r2SCAN meta-GGA predicts that orthorhombic TaWB₃ [Cmcm] has a DOS at the Fermi level (SOC included) of 0.28 per eV per atom and a SOC-corrected cohesive energy of 7.29 eV/atom.
r2SCAN meta-GGA gives tetragonal Sc₂AgSn [P4/mmm] a DOS at the Fermi level (SOC included) of 0.67 per eV per atom.
r2SCAN meta-GGA predicts that cubic VAu₇ [Fm-3m] has a DOS at the Fermi level (SOC included) of 0.46 per eV per atom.
r2SCAN meta-GGA predicts that monoclinic La₄RhPt [P2₁/m] has a DOS at the Fermi level (SOC included) of 0.98 per eV per atom and a SOC-corrected cohesive energy of 5.02 eV/atom.
r2SCAN meta-GGA predicts that tetragonal NiAu₃ [I4/mmm] has a DOS at the Fermi level (SOC included) of 0.59 per eV per atom.
r2SCAN meta-GGA predicts that rhombohedral Sc₂IrZn₁₆ [R3m] has a DOS at the Fermi level (SOC included) of 0.39 per eV per atom and a SOC-corrected cohesive energy of 2.24 eV/atom.
r2SCAN meta-GGA predicts that Sc6Ru5Sn [Immm] has a DOS at the Fermi level (SOC included) of 0.31 per eV per atom.
r2SCAN+rVV10 gives BaPt2P [I41/amd] a DOS at the Fermi level (SOC included) of 0.34 per eV per atom.
r2SCAN+rVV10 predicts that tetragonal Am₂Bi [I4/mmm] has a DOS at the Fermi level (SOC included) of 0.99 per eV per atom.
r2SCAN meta-GGA predicts that tetragonal Y₄Au₃In [P4/mmm] has a DOS at the Fermi level (SOC included) of 0.58 per eV per atom.
r2SCAN meta-GGA predicts that orthorhombic HfZrSi₄ [Amm2] has a DOS at the Fermi level (SOC included) of 0.22 per eV per atom and a SOC-corrected cohesive energy of 5.64 eV/atom.
r2SCAN meta-GGA predicts that rhombohedral Fe₂Bi₃ [R-3c] has a DOS at the Fermi level (SOC included) of 0.56 per eV per atom.
r2SCAN meta-GGA gives tetragonal Sr₂InSn [P4/mmm] a DOS at the Fermi level (SOC included) of 0.44 per eV per atom.
r2SCAN meta-GGA predicts that tetragonal Cr₂MnPt₉ [P4/mmm] has a DOS at the Fermi level (SOC included) of 0.98 per eV per atom and a SOC-corrected cohesive energy of 5.09 eV/atom.
r2SCAN+rVV10 predicts that Y3Te2Se [I4/mmm] has a DOS at the Fermi level (SOC included) of 0.51 per eV per atom.
r2SCAN meta-GGA predicts that CuIr5S8 [F-43m] has a DOS at the Fermi level (SOC included) of 0.44 per eV per atom and a SOC-corrected cohesive energy of 4.65 eV/atom.